Within HSE06, KCuTe (P63/mmc, no. 194) is found to have a net magnetization of 0.0 μB per atom.
Within r²SCAN, Ba5Ir4VO18 (P1, no. 1) (remark: the magnetic order is undecided) is found to have a net magnetization of 0.0 μB per atom.
Fe7Si4O16 (P1, no. 1) was studied in r2SCAN+U, where its maximum local magnetic moment equals 4.01 μB, its magnetic polarization J equals 0.08 T and its magnetic energy difference ΔE = E_other − E_FM (lowest-energy other order) equals -40 meV per magnetic atom.
The (110) face of Si2Te (I-42m, no. 121) was studied in r2SCAN+rVV10, where its work function equals 4.5 eV.
Within r²SCAN, Pd12Au6Sn (R-3, no. 148) is found to have a net magnetization of 0.0 μB per atom.
FeCo2Sn2 (Pmma, no. 51) was studied in r²SCAN, where its net magnetization equals 0.9 μB per atom.
The (0001) face of BaTa2O6 (P-31m, no. 162) was studied in band alignment (HSE06, as a correction to r2SCAN) (remark: about 2.6 eV less on a face of like energy), where its HSE06 conduction band offset relative to InP equals 4.80 eV.
Within HSE06 with spin-orbit coupling, PbPt2O6 (P-31m, no. 162) is found to have a calculated electronic band gap of 0.5 eV.
Within r2SCAN0, Ca7Mg24NiO32 (Fmmm, no. 69) is found to have an average volume per atom of 10 Å³/atom.
Ca4RuO6 (R-3c, no. 167) was studied in r²SCAN, where its bulk modulus equals 119 GPa.
The (212) surface of Hf7N8 (P-1) was studied in r²SCAN, where its ΔE_ads of undissociated H2O at the r²SCAN level equals -0.95 eV.
B2 TiZn was studied in r²SCAN, where its bulk modulus equals 126 GPa.
NiZr2N2 (I4/mmm, no. 139) was studied in r²SCAN, where its bulk modulus equals 240 GPa.
Sc11RhW12O48 (P2/m) was studied in r2SCAN+U, where its net magnetization equals 0.0 μB per atom.
BaRh2Si9 (C2/c, no. 15) was studied in G0W0@r2SCAN (with r2SCAN's spin-orbit coupling added), where its calculated direct bandgap E_g,dir (G0W0 with SOC) equals 0.53 eV and its smallest vertical gap minus band gap by single-shot GW including spin-orbit effects equals 0.17 eV.
ordered CdTe0.8S0.2 (P3m1, no. 156) was studied in r2SCAN+rVV10, where its bulk modulus equals 45 GPa.